First-principles data

Q: What does RPBE//rev-vdW-DF2 give for CH2CHNH2 on the Co/Si-terminated (110) surface of CoSi2 (remark: the same calculation in rev-vdW-DF2 missed its lab check)?
A: The adsorption energy (negative if bound) is -0.64 eV and the formation energy (against CH4(g), NH3(g) and H2(g)) is 2.39 eV.

Q: What does HSE06-D3//r2SCAN+rVV10 give for BCl3/Ge(110):H, with each top-layer Ge bonded to a single H (coverage 0.74 × 10¹⁴ cm⁻², molecular state) (remark: not checked against measurements)?
A: The adsorption energy (negative if bound) is -0.37 eV.

Task: estimate the optB88-vdW//rev-vdW-DF2 result for Nb(CH3)3Cl2 adsorbed on a silicon-terminated NbSi2(10-12) slab precovered with 5.2 iodine atoms per nm² (cell cross-section 1.53 nm^2) (remark: the same calculation in rev-vdW-DF2 missed its lab check on clean surfaces).
Answer: adsorption energy (negative if bound) -0.82 eV

Task: estimate the RPBE//rev-vdW-DF2 result for Mo((CH3)3CN)2(N(CH3)2)2 adsorbed on Si-terminated tetragonal MoSi2(112) precovered with 4.8 H per nm² (cell cross-section 1.65 nm^2) (remark: the same calculation in rev-vdW-DF2 missed its lab check on clean surfaces).
Answer: adsorption energy (negative if bound) 0.41 eV and change in adsorption energy from the clean surface (positive if weaker) 0.47 eV

Q: What does ωB97M-V//r2SCAN+rVV10 give for acetylacetone (enol) adsorbed on GaAs(100)-(2×2), ending in As dimers with one H each (coverage 0.78 × 10¹⁴ cm⁻², molecular state) (remark: not checked against measurements)?
A: The adsorption energy (negative if bound) is -0.75 eV.

Task: estimate the RPBE//rev-vdW-DF2 result for (CH3)2NNH2 adsorbed on Ru(0001) precovered with 1.9 (MeCp) per nm² (1.59 nm² cell) (remark: the same calculation in rev-vdW-DF2 missed its lab check on clean surfaces).
Answer: adsorption energy (negative if bound) 0.19 eV

Task: estimate the optB88-vdW//rev-vdW-DF2 result for CH3CH2CH3 adsorbed on the Rh (100) facet (remark: the same calculation in rev-vdW-DF2 missed its lab check).
Answer: adsorption energy (negative if bound) -0.51 eV and formation energy (against CH4(g) and H2(g)) 0.83 eV

Q: What does rev-vdW-DF2//r2SCAN+rVV10 give for SiH3(NMe2) adsorbed on AlN(10-10), with one NH2 on each top Al and one H on each top N (coverage 1.08 × 10¹⁴ cm⁻², molecular state) (remark: not checked against measurements)?
A: The adsorption energy (negative if bound) is -0.37 eV.